Simulation summary

amorphous InGaZnO₄ generated with a cooling rate of 270 K/ps, Zn atom (bonded to 6 O; 3.84 Å from the defect) at an O vacancy holding two H (charge 0; as two H on metals; the missing O was bonded to 1 In, 1 Ga and 2 Zn; nearest metals Ga at 1.8 Å, Zn at 2.0 Å, In at 2.2 Å, Zn at 2.3 Å and In at 3.6 Å) by HSE06 on r2SCAN geometries (remark: such values missed their lab check; a learned potential made the glass) -> ⁶⁷Zn NMR quadrupolar coupling parameter C_Q -15.6 MHz